DFT results

| crystal | space group | theory | Bi 6s orbital occupancy per atom | DOS-weighted average of E − E_VBM over occupied Bi 6s states [eV] | Bi 6p orbital occupancy per atom | DOS-weighted average of E − E_VBM over occupied Bi 6p states [eV] | O 2p orbital occupancy per atom | DOS-weighted average of E − E_VBM over occupied O 2p states [eV] |
|---|---|---|---|---|---|---|---|---|
| BiOF | Pnma | r2SCAN+rVV10 | 1.8 | -7.97 | 1.2 | -3.76 | 5.0 | -2.37 |